At the ωB97M-V//r2SCAN+rVV10 level, the reaction Ru(dmbd)(CO)3 → Ru(dmbd)(CO)2* + CO (Ru(dmbd)(CO)3 = tricarbonyl(2,3-dimethylbutadiene)ruthenium) at a full inhibitor layer of trimethoxy(propyl)silane (bound by Si(nPr)(OMe)3 + H* → SiC5H13O2* + CH4O; 2.8 per nm²) on OH-terminated amorphous SiO₂ (4.1 OH nm⁻²) (1.45 nm² of surface per supercell) (remark: not checked against measurements; from a constrained structure, not a true saddle; one patch of a glass that a learned potential made; the slab has a lower form) shows a transition-state energy referenced to the reactants at infinite separation of 3.95 eV and a barrier height measured from the adsorbed state of 4.62 eV.